| compound | space group | system | theory | remark | result |
|---|---|---|---|---|---|
| Al3Hf | I4/mmm | Hf on Al's site, site of multiplicity 4 and symmetry -4m2, D022 structure | RPBE + dilute-defect thermodynamics with r2SCAN vibrations | not checked against measurements | log10 of the equilibrium defect site fraction (per lattice site) at 400 °C, on-stoichiometry -10.6; lg c_d at thermal equilibrium, 400 °C, +0.2 at.% Al off stoichiometry, c_d per lattice site -20.9; lg c_d at thermal equilibrium, 400 °C, +0.2 at.% Hf off stoichiometry, c_d per lattice site -5.1 |
| gas-phase dissociation Mo(NtBu)2Cl2 → Mo(NtBu)Cl2 + NtBu | - | - | B2GP-PLYP-D3(BJ)//ωB97X-D3(BJ) | not checked against measurements; the double hybrid and the other functionals disagree | bond strength (BDE, 0 K) 5.14 eV |
| pristine Ir(111) | - | C atom (bonded to H, O and 2 C) of intact adsorbed iPrOH, coverage 0.98 per nm² | r2SCAN ΔSCF on r2SCAN+rVV10 geometries | not checked against measurements | core-level C 1s binding-energy shift (relative to C bonded to H, O and 2 C in gaseous iPrOH, after adding the adsorbate-free surface's work function) -0.70 eV; initial-state part of the C 1s shift (relative to C bonded to H, O and 2 C in gaseous iPrOH, after adding the adsorbate-free surface's work function) 1.69 eV; final-state (screening) part of the C 1s shift (relative to C bonded to H, O and 2 C in gaseous iPrOH, after adding the adsorbate-free surface's work function) -2.39 eV |
| CH₃N* on Mo(111) | - | - | rev-vdW-DF2 | - | net atoms-in-molecules (AIM) charge of the adsorbate -0.97 e; work function change upon adsorption at one adsorbate per 1.2 nm² -0.26 eV; highest adsorbate normal-mode frequency (harmonic approximation) 2962 cm-1 |